Simulation summary

an In vacancy near the interface of Al2O3 on In-terminated InP(001), 0.2 Å into the InP from interface 1, the upper cation-terminated (001) face of InP against Al2O3, at a site bonded to 3 O + 2 P by TASK (remark: one site in one model; one charge is only metastable; the defect moves or rebonds away from this site; includes a wider rearrangement of the stack; the same calculation in HSE06 missed its lab check) => transition level above valence band of InP (+2/+1) -0.13 eV, transition level above valence band of InP (+1/0) 3.07 eV
chd(ads) → cyclo[CH$_2$CHCHCHCHCH](ads) + H(ads) on CO-precovered Ru(0001) (7.9 CO per nm²), 1.02 nm² cell, chd: 1,3-cyclohexadiene by harmonic transition-state theory on rev-vdW-DF2 (remark: this method missed its lab check on clean surfaces' barriers; any barrier to entering the layer is left out; may be too fast, as any rise to the separated fragments isn't counted) => log10 of the reaction probability per collision from the gas (300 °C, if the layer doesn't block it) 0.0
porous carbon-doped oxide (SiCOH) with a methyl-to-silicon ratio of 2:3 (Si$_{27}$C$_{18}$O$_{45}$H$_{54}$ supercell), reaction Si-CH3 + CH3OH → Si-OCH3 + CH4 of one molecule with one Si-CH3 bond, lowest among the bonds of this kind examined by r2SCAN on r2SCAN+rVV10 geometries (remark: barely checked against measurements; the glass is a bond-switching model; probably about 0.2 eV too low, to judge by coupled cluster on molecules) => transition-state energy (relative to the free gas and the empty glass) 1.72 eV
reaction Si$_2$H$_6$* → 2 SiH$_3$* on Si-terminated NiSi$_2$(111) precovered with 9.5 Cl per nm², supercell area of 1.15 nm² by harmonic transition-state theory on r2SCAN+rVV10//rev-vdW-DF2 (remark: the same calculation in rev-vdW-DF2 missed its lab check on clean surfaces' barriers; the surface itself rearranges; the layer rearranges into a higher form than its reference, and a lower one may exist; no saddle, and the path may rise further) => log10 of the forward rate constant in s⁻¹ (200 °C) -27.2, log10 of the forward rate constant in s⁻¹ (300 °C) -20.2, log10 of the forward rate constant in s⁻¹ (400 °C) -15.2, log10 of the backward rate constant in s⁻¹ (300 °C, per site at unit coverages) -8.1, log10 of the reaction probability per collision from the gas (300 °C, if the layer doesn't block it) -33.1
disilicon dinitride oxide (Si$_2$N$_2$O) in Cmc2$_1$, (010) face, sinoite structure, axes c < b < a, 16.5 Å slab, relaxed in the 1×1 cell, cut between atomic planes 1.37 Å apart, with N outermost on both sides by DFT-r2SCAN (remark: on a k-mesh that may miss the band edges) => theoretical band gap of the slab (with its surface states) 3.75 eV
one excess Sc atom in methyl-terminated silicate glass (SiCOH) having 2 methyl groups per 3 Si atoms, charge state q = +2, electron chemical potential at midgap, average over the cells' most stable sites by DD-PBE0 on r2SCAN geometries (remark: not checked against measurements; the glass is a bond-switching model) => solution energy (against a free Sc atom) -4.01 eV
gas-phase ligand exchange Al(CH3)2Cl + Si(CH3)3(N(CH3)2) → Al(N(CH3)2)(CH3)Cl + Si(CH3)4 by ωB97X-D3(BJ) => Al-C distance (reacting bond in the first reactant) 1.94 Å, Al-C Mayer bond order (reacting bond in the first reactant) 1.10, Hirshfeld charge on the Al in the first reactant 0.58 e, Si-N distance (reacting bond in the second reactant) 1.74 Å, Si-N Mayer bond order (reacting bond in the second reactant) 1.07, Hirshfeld charge on the Si in the second reactant 0.41 e
single Ta adatom on monolayer h-BN by transition-state theory on rev-vdW-DF2 with r2SCAN+rVV10's prefactor (remark: the same calculation in r2SCAN+rVV10 missed its lab check on barriers; a closer site of lower spin may have been missed; functionals disagree on its spin) => rate per path of hopping in the easiest direction (25 °C) 1.7e+10 s⁻¹
Al-terminated NiAl(100) slab with Pt substituted at one Al site 2.9 Å below the surface by RPBE on rescaled rev-vdW-DF2 geometries (remark: the same calculation in rev-vdW-DF2 missed its lab check on pure metals; the clean slab may be magnetic) => substitution energy (Pt taken from solid Pt, Al returned to solid Al) 0.03 eV
zincblende zinc sulphide, Ag-for-Zn substitution (Ag$_{Zn}$), M$_{tot}$ = 1 μ_B at q = 0, M$_{tot}$ = 0 μ_B at q = -1 by DFT-r2SCAN (remark: such energies were too low in their lab check) => vertical emission energy if radiative (electron capture at charge 0) 2.13 eV, vertical photoionization energy (electron release from charge -1) 2.46 eV, vertical emission energy if radiative (hole capture at charge -1) 0.25 eV, vertical photoionization energy (hole release from charge 0) 0.58 eV
aminated monoclinic-phase HfO$_2$(001) surface with 3.8 nm⁻² bridging NH$_2$ plus 3.8 nm⁻² bridging OH, band of the bend of NH bonded to two Hf and Si (the higher in wavenumber of 2 such; one mode per cell) at the reacting site after the step N-H* + SiMe3(NMe2) → N-SiMe3* + HNMe2, 1.1 nm² surface cell by rev-vdW-DF2 (remark: such values missed their lab check in r2SCAN+rVV10; the product may have lower forms) => harmonic wavenumber 1105 cm-1
pristine Al(111), ordered monolayer of the amine C10H6F17N (R-NH2 → RNH2*, R = 1H,1H,2H,2H-perfluorodecyl), coverage 2.42 molecules nm⁻², 1 per surface cell by BEEF-vdW on rev-vdW-DF2 geometries (remark: not checked against measurements; a thicker slab binds a little more weakly) => reaction energy per molecule (from the uncoated surface and the gas, negative if favourable) -1.37 eV
reaction Hf(cyclo[C(CH2)CHCHCHCH])(CH3O)(MeCp)(CH3)* → Hf(CH3O)(MeCp)(CH3)* + cyclo[C(CH2)CHCHCHCH]* on Si-terminated HfSi(210) (axes b < c < a) by harmonic transition-state theory on r2SCAN+rVV10//rev-vdW-DF2 (remark: the same calculation in rev-vdW-DF2 missed its lab check on barriers) => log10 of the backward rate constant in s⁻¹ (300 °C, per site at unit coverages) -0.9
boron at the coincidence-lattice interface of copper (111) with the nitrogen-terminated (0001) face of WC-type TaN, one impurity atom per 0.66 nm², near-coincidence match of 4:3 surface cells, in-plane rotation 30°, misfit accommodated by straining TaN -0.6% and -0.6% by DFT-r2SCAN (remark: this method missed its lab check; an idealized interface, with no sites tried inside the TaN; the fracture surfaces are metastable) => Rice-Wang change in the work of separation per solute atom (negative if embrittling) (solute on the TaN fracture surface) -1.30 eV, change in the work of separation per area (solute on the TaN fracture surface) -0.31 J/m²
clean rutile SnO$_2$(110) surface, etch step CCl4(g) → CCl3 (near the surface, with no covalent bond to it) + Cl (on 1 Sn), where the CCl3 is held as a cation (CCl4 breaking its C-Cl bond), cell area 1.29 nm² by RPBE//r2SCAN+rVV10 (remark: not checked against measurements; sensitive to the slab's thickness; the product is barely a minimum) => reverse barrier -0.01 eV
H/Si(001)-(2×1) surface, reaction GeH3SiH3(g) + H* → SiH3* + GeH4(g) (exchange with a surface group; the molecule's Si atom gives one of its own H atoms to the leaving group, and takes the surface's) at a surface Ge atom next to Si, cell area 2.36 nm² by HSE06-D3(BJ)//r2SCAN+rVV10 (remark: its k-points omit Γ, so the gap may be too wide) => lowest unoccupied level of the slab (after the step, with any gaseous product gone, relative to vacuum) -3.20 eV
cubic indium(III) oxide, Na-for-In substitution (Na$_{In}$), In site type: 6 × O at mean 2.18 Å, spin polarization 1 μB at q = -1 and 0 μB at q = -2 by DFT-r2SCAN (remark: one charge is never the lowest (negative U); from an extrapolated curve; such values missed their lab check) => relaxation energy (charge -1, from the geometry of charge -2) 0.29 eV, Huang Rhys factor (charge -1, from the geometry of charge -2) 6.0
ionization of [TaF$_2$(OH)$_3$(H$_2$O)] in water to its conjugate base [TaOF$_2$(OH)$_2$(H$_2$O)]⁻ and H⁺ by ωB97M-V/C-PCM//B3LYP-D4 with no outer waters and a literature proton hydration energy (remark: the same calculation in ωB97M-V/SMD missed its lab check) => pKa at 25 °C 3.0
clean (10$\bar{1}$0) surface of β-Si$_3$N$_4$, O atom (bonded to H and C, and to Si of the surface) of intact adsorbed MeOH, θ = 0.76 nm⁻² by r2SCAN on r2SCAN+rVV10 geometries => Bader charge of O (ground state) -1.38 e, Bader charge of O (with the core hole, counting its charge) -0.85 e, adsorbate's gain of Bader electrons with the core hole (which overstates the charge transfer) 0.17
α-cristobalite SiO2(101) with 4.9 single silanols per nm², reaction O-SiH2(NMe2)* + H2O → O-SiH2(OH)* + HNMe2 (co-reactant's ligand exchange; following O-H* + SiH2(NMe2)2 → O-SiH2(NMe2)* + HNMe2; the grafted Si is bonded to one O of the surface), 1.63 nm² cell by HSE06-D3(BJ)//r2SCAN+rVV10 with a ωB97M-V cluster correction (remark: not checked against measurements) => adsorption energy before reaction (negative if bound) -0.69 eV, reaction energy (from the separated reactants to the separated products) -0.07 eV, reaction energy (from the separated reactants to the adsorbed products, before desorption) -0.77 eV, desorption energy of the gaseous product 0.70 eV
non-crystalline Ga-Zn oxide of metal composition Ga:Zn = 1:1, 13 O atoms (those within 4 Å of the defect) at an O vacancy holding one H (charge -1; as H on metal; the missing O was bonded to 1 Ga and 2 Zn; nearest metals Zn at 1.5 Å, Zn at 2.1 Å, Ga at 2.7 Å, Ga at 2.9 Å and Ga at 3.4 Å) by DFT-r2SCAN (remark: not checked against measurements; a learned potential made the glass; metals trap two of the electrons; without the cell's charged background, about 0.2 eV higher per unit of positive charge) => mean initial-state O 1s binding-energy shift (relative to the same atoms without the defect) -0.20 eV
alpha-aluminum oxide in R$\bar{3}$c, Ta-for-Al substitution (Ta$_{Al}$), charge +1, spin 1/2, about C1 symmetry, nucleus: O with 3 Al at 1.85 to 1.99 Å and 1 Ta at 2.01 Å, 2.01 Å from the atom with the most spin by r2SCAN on HSE06 geometries (remark: in a test radical the isotropic part was over 25% off the all-electron value) => isotropic ¹⁷O hyperfine coupling a -6.05 MHz, axial ¹⁷O hyperfine coupling b (A∥ = a + 2b) -7.46 MHz
one In adatom at the triangular-microfaceted B step of the Zn(0001) surface by transition-state theory on r2SCAN+rVV10 (remark: this method missed its lab check on barriers; only a scale, as the barrier is under 3 kT) => rate per path of hopping along the step's foot (25 °C) 8.1e+10 s⁻¹, rate per path of hopping along the step's foot (100 °C) 1.3e+11 s⁻¹, rate per path of hopping along the step's foot (250 °C) 2.3e+11 s⁻¹, rate per path of hopping along the step's foot (400 °C) 3.1e+11 s⁻¹
hydrogen interstitial defect in a-In-W-O, In/W = 5/1, S5 (165-atom structural model) by r2SCAN + transition-state theory (remark: a learned potential made the glass; not checked against measurements) => ratio of the proton's diffusivity to the deuteron's (at 100 °C) 1.6, ratio of the proton's diffusivity to the deuteron's (at 200 °C) 1.5, ratio of the proton's diffusivity to the deuteron's (at 300 °C) 1.5, ratio of the proton's diffusivity to the deuteron's (at 400 °C) 1.5
freestanding (001)-oriented ZrO$_2$ thin film 6 cation layers thick, cut from the ferroelectric orthorhombic Pca2_1 phase, polar axis: c, cell: 1×2 (53 Å²), adsorbates per cell: 2 OH⁻ on the positive face and 2 H⁺ on the negative, doping per cell: 1 Sn_Zr, dopant position: outermost cation layer of the negative face by LDA on r2SCAN+rVV10 geometries (remark: the same calculation in r2SCAN+rVV10 missed its lab check) => segregation energy from the film's middle (negative if favorable) -0.246 eV per Sn
elementary step HCl* → Cl* + H* on the (110) surface of RhAl terminated by both Al and Rh, pre-covered with 8.9 O per nm², supercell area of 1.01 nm² by r2SCAN+rVV10//rev-vdW-DF2 (remark: the same calculation in rev-vdW-DF2 missed its lab check on clean surfaces' barriers; the saddle has no imaginary mode on a rigid slab; the surface itself rearranges; may include a further rebuilding of the surface; the clean surface's value is doubtful; the top lies below the separated reactants or products) => energy of the transition state less that on the clean surface, both relative to the gas -0.25 eV
gas-phase dissociative ionization e⁻ + Pt(OH)(dmap) → Pt(OH)⁺ + dmap + 2 e⁻, dmap: 1-dimethylamino-2-propoxo by ωB97M-V//ωB97X-D3(BJ) (remark: not checked against measurements) => thermochemical threshold energy at 0 K 13.13 eV
NH$_2$* on Rh(211) at an acac precoverage of 1.7 nm⁻², 1.78 nm² cell, acac: acetylacetonate by r2SCAN+rVV10//rev-vdW-DF2 (remark: the same calculation in rev-vdW-DF2 missed its lab check on clean surfaces; the slab's lower magnetic state isn't used; the clean surface's cell may differ in width) => change in adsorption energy from the clean surface (positive if weaker) 0.06 eV
atomic B on the Si/Ti-terminated C54-TiSi2(131) surface, a < b < c axes, 1.4 B atoms/nm² coverage, lowest-energy site by rev-vdW-DF2 => vibrational frequency of B in the fixed host (lowest of three modes) 314 cm⁻¹, vibrational frequency of B in the fixed host (middle of three modes) 485 cm⁻¹, vibrational frequency of B in the fixed host (highest of three modes) 591 cm⁻¹
As$_2$Se$_3$ glass, reaction Se-Se + H2 → Se-H + H-Se of one molecule with one Se-Se bond, at one 2.36 Å bond picked as typical, with the attacked Se bonded to 1 Se and 1 As, and the leaving Se to 1 Se and 1 As at an angle of 97° to the bond, at the transition state by r2SCAN+rVV10 (remark: a learned potential made the glass; other bonds change too) => Bader charge of the attacked Se -0.10 e, Bader charge of the leaving Se -0.44 e, Bader charge of the molecule's attacking H -0.13 e, Bader charge of the transferred H 0.10 e
heavily Hf-doped In$_2$O$_3$ (Ia-3) with 1.56% substitution on the In sublattice (4.8×10²⁰ cm⁻³), dopants: neutral and periodic, site neighbors: 6 O, lattice: undoped r2SCAN, site symmetry: 2, SOC: off by DFT-r2SCAN (remark: not checked against measurements; another form is close in energy, and other methods may prefer it) => Fermi level above the conduction band edge 0.830 eV
C at the Σ5 (310)[001] symmetric tilt grain boundary in bcc W, interstitial solute, N/A = 1.26 nm⁻² by PBEsol with spin–orbit coupling + Landauer transport (remark: the same calculation in r2SCAN missed its lab check on pure metals' clean boundaries; may not be converged) => specific resistance added to the clean boundary's 0.010 fΩ m², specific resistance 1.25 fΩ m², mean electron reflection probability 50.2 %, Landauer conductance per area 0.4018 ×10¹⁵ S/m²